Calculated properties

| compound | space group | experimental value | functional | remark | result |
|---|---|---|---|---|---|
| CsPSO6 | P21/m | - | hybrid DFT (HSE06) | - | calculated minimum direct energy gap 7.07 eV |
| KNa2VO4 | Pmn2_1, orthorhombic | - | hybrid DFT (HSE06) | - | calculated E_gap 5.76 eV |
| CuV2O6 | P-1 | - | DFT (PBE) | - | formation enthalpy -1.93 eV per atom |
| Ra2SbSe | I4_1/amd, tetragonal | - | DFT (r2SCAN) | - | magnetic moment per atom 0.00 Bohr magnetons per atom |
| Ca6NiHg3 | Immm, orthorhombic | - | DFT (r2SCAN) | - | magnetic moment per atom 0.00 Bohr magnetons per atom |
| Nd2O2(O2) | C2/m, monoclinic | - | DFT (r2SCAN) | - | theoretical density 6.70 g/cc |
| CeOF2 | Pna21 | - | DFT (r2SCAN) | - | formation enthalpy -3.84 eV per atom |
| K2Se3 | P2_12_12, orthorhombic | - | a learned potential, harmonic, on a structure that the potential relaxed and DFT didn't | - | wavenumber of the lowest-lying q = 0 optical phonon computed with an ML potential (negative for an unstable mode) 42 cm^-1; ω_max(Γ) (MLIP, no LO-TO splitting) 262 cm^-1; lowest phonon frequency at cell-doubling wavevectors from a machine-learning potential (negative if imaginary) 29 cm^-1; MLIP minimum phonon frequency ω_min (negative if imaginary, otherwise 0) 0 cm^-1; highest phonon wavenumber calculated with a machine-learning force field 270 cm^-1; mean phonon frequency ⟨ω⟩ (MLIP) 118 cm^-1 |
| Cd2CoVO5 | Cc, monoclinic | - | DFT (r2SCAN) | - | formation enthalpy -1.64 eV per atom |
| NHCl4 | P-1, triclinic | - | r²SCAN+D3 | - | calculated minimum direct energy gap 2.77 eV |
| CsLiMg2Bi2 | P-3m1, trigonal | - | DFT (r2SCAN) | - | cell volume per atom 32.6 Å³ per atom |
| LuOs2 | Fd-3m, cubic | - | DFT (r2SCAN) | - | formation enthalpy -0.35 eV per atom |
| CuPt5O8 | P-4m2, tetragonal | - | DFT (r2SCAN) | the magnetic order is undecided | magnetic moment per atom 0.06 Bohr magnetons per atom |
| KCuO | I4/mmm, tetragonal | - | hybrid DFT (HSE06) | - | calculated E_gap 2.93 eV |
| GdZnBr5 | I-4 | - | DFT (r2SCAN) | - | largest local moment 6.97 μB; magnetization 0.00 T; lowest energy among non-FM spin configurations, referenced to FM -1 meV per magnetic atom |
| YMg3NiSi | Cmcm, orthorhombic | - | DFT (PBE) | - | cell volume per atom 19.8 Å³ per atom |
| RbCuF3 | I4/mcm | - | DFT (r2SCAN) | - | current spin polarization along the optimal direction 0.0 %; largest altermagnetic splitting between spin-up and spin-down bands 0.00 eV; mean altermagnetic band splitting 0.000 eV; energy by which the lowest altermagnetic ordering is favored over its best non-AM competitor -18.9 meV per magnetic atom |
| Tl2CuFeF6 | I4/mmm, tetragonal | - | r²SCAN+U | - | cell volume per atom 14.9 Å³ per atom |
| LiAuI4 | P2_1/c, monoclinic | - | optB86b-vdW | - | theoretical density 5.99 g/cc; formation energy with respect to competing phases -15 meV atom⁻¹ |
| cubic ZrH2 | - | ZrH2 (I4/mmm): cohesive energy = 4.19 eV per atom; ZrH2 (fct, I4/mmm): density = 5.61 g/cm³ | DFT (PBE) | - | theoretical density 5.57 g/cc; formation energy with respect to competing phases 9 meV atom⁻¹; cohesive energy 4.14 eV per atom; total DOS at the Fermi energy 0.55 per eV per atom |
| NaCl-type GeAs | - | - | r²SCAN+D4 | - | cell volume per atom 19.1 Å³ per atom |
| rhombohedral RbGeI3 | R3m, rhombohedral | - | r²SCAN+rVV10 | - | theoretical density 4.34 g/cc; formation energy with respect to competing phases 33 meV atom⁻¹; cohesive energy 2.71 eV per atom |
| Mn2Fe2PdZn | P4/nmm, tetragonal | - | DFT (r2SCAN) | - | largest local moment 3.85 μB; magnetization 0.00 T; absolute spin polarisation at the Fermi level 0.0 %; lowest energy among non-FM spin configurations, referenced to FM -63 meV per magnetic atom |
| AgMnCl3 | P6322 | - | hybrid DFT (HSE06) | - | calculated E_gap 3.75 eV |